Crystal	Space group	System	Functional	Remark	Result
Si	-	substitutional tungsten dopant, charge q = 0, 2S = 2, n_def = 1×10²⁰ cm⁻³	HSE06 (partly with r2SCAN force constants) + T-matrix and Boltzmann transport	the same calculation in r2SCAN missed its lab check; leaves out scattering by the defect's spin or reorientation; from a small supercell, whose images affect the defect strongly	phonon thermal conductivity at 300 K with the defect's mass mismatch but unchanged force constants 63.3 W/m-K; lattice thermal conductivity κL at 300 K including only the force-constant perturbation of the defect 109 W/m-K
monoclinic HfO₂	P2₁/c, No. 14	substitutional scandium on the hafnium site, charge state -1, free-carrier scattering neglected, directionally averaged	PBEsol (partly with r2SCAN force constants) + T-matrix and Boltzmann transport	the same calculation in r2SCAN missed its lab check on dopants that give free carriers; the defect's scattering is probably a little low; the host's anharmonic force constants fit less well than usual	κL at 300 K with 1 × 10¹⁷ defects/cm³ 13.1 W/m-K; lattice thermal conductivity κL (300 K, 1e18 defects/cm³) 13.1 W/m-K; lattice thermal conductivity at 300 K for a defect concentration of 1 × 10¹⁹ cm⁻³ 13.0 W/m-K; κph (T = 300 K, N_def = 1 × 10²⁰ cm⁻³) 12.3 W/m-K; κL at 300 K with 1 × 10²¹ defects/cm³ 8.88 W/m-K